DFT (r2SCAN) run on CaGe2O5 in Pbam finished: formation energy = -2.32 eV per atom
PET-OMat-S (machine-learned potential) run on tetragonal Hg3STe2 in I-4m2, No. 119 finished: formation energy = -0.13 eV per atom
DFT-PBEsol run on orthorhombic Ag2GeS3 in Imm2, No. 44 finished: formation energy = -0.22 eV per atom [expt.: Ag2GeS3 (Cmc21): formation enthalpy = -198 kJ/mol (298 K, EMF)]
hybrid DFT (HSE06) run on monoclinic Sn5Co2La4 in C2/m, No. 12 finished: formation energy = -0.60 eV per atom
PET-MAD-S 1.6 (machine-learned potential) run on rhombohedral SnMgP in R-3m, No. 166 finished: formation energy = -0.40 eV per atom
TPSS run on orthorhombic PtK2IBr3 in Amm2, No. 38 (remark: doubtful: it includes the strain energy of another functional's geometry) finished: formation energy = -1.12 eV per atom
DFT-PBEsol run on monoclinic AuLa4Br5 in C2/m, No. 12 finished: formation energy = -1.62 eV per atom
r2SCAN+D3(BJ) run on monoclinic Ta2Hf3S6Se4 in Cm, No. 8 finished: formation energy = -1.47 eV per atom
MACE-MPA-0 (machine-learned potential) run on TbCuSb2 in P4/nmm finished: formation energy = -0.63 eV per atom
hybrid DFT (HSE06) run on Ca2RuH6 in Fm-3m finished: formation energy = -0.73 eV per atom
DFT (r2SCAN) run on orthorhombic ordered Ga0.125Al0.875Sb in Pmm2, No. 25 finished: formation energy = -0.25 eV per atom
r2SCAN+rVV10 run on monoclinic ordered Sc0.25In0.25Al0.5N in C2/m, No. 12 finished: formation energy = -1.20 eV per atom
MACE-MPA-0 (machine-learned potential) run on tetragonal Ag3SiTe4 in I-42m, No. 121 finished: formation energy = -0.11 eV per atom
PBEsol+D3(BJ) run on CsLiCd3O4 in Cm (remark: doubtful: it includes the strain energy of another functional's geometry) finished: formation energy = -1.29 eV per atom
DFT (r2SCAN) run on tetragonal Sr4CaCdPNBi2 in P4mm, No. 99 finished: formation energy = -0.95 eV per atom
MACE-MPA-0 (machine-learned potential) run on monoclinic FeZrScSi2 in C2/m, No. 12 finished: formation energy = -0.82 eV per atom
vdW-DF3-opt2 run on LaGaSe2 in Pm (remark: doubtful: it includes the strain energy of another functional's geometry) finished: formation energy = -1.45 eV per atom
r2SCAN+D3(BJ)-ATM run on cubic V2HfO7 in Pa-3, No. 205 finished: formation energy = -2.90 eV per atom
optB88-vdW run on Ba3Pd4Zn4 in I-43m (remark: doubtful: it includes the strain energy of another functional's geometry) finished: formation energy = -0.52 eV per atom
optB86b-vdW run on tetragonal ordered Hf0.5Zr1.5Au in P4mm, No. 99 (remark: doubtful: it includes the strain energy of another functional's geometry) finished: formation energy = -0.45 eV per atom
hybrid DFT (HSE06) run on Ti6AuGa5 in Immm (remark: doubtful: it includes the strain energy of another functional's geometry) finished: formation energy = -0.51 eV per atom
LAK run on tetragonal Al2Zr2Sc4SiC in I4/mmm, No. 139 (remark: doubtful: it includes the strain energy of another functional's geometry) finished: formation energy = -0.37 eV per atom
SCAN run on CaMgP2Te3Se3 in P1 (remark: doubtful: it includes the strain energy of another functional's geometry) finished: formation energy = -0.66 eV per atom
DFT (r2SCAN) run on La4SbSe2S in Imma finished: formation energy = -2.10 eV per atom